Calculated properties

Task: estimate the r2SCAN shifted to the HSE06 gap result for La2TiVN5 in Cmc21, no. 36.
Answer: a-axis refractive index at 589 nm 3.48, refractive index for 589 nm light polarised parallel to the b-axis 3.26 and n (E ∥ c, λ = 589 nm) 3.10

Q: What does r2SCAN shifted to the HSE06 gap give for Y2O(CN2)2 in C2/c, no. 15?
A: The refractive index at 589 nm in a direction 30° from the a axis is 1.91, the refractive index for 589 nm light polarised parallel to the b-axis is 2.11 and the refractive index at 589 nm at 44° to the c axis is 2.34.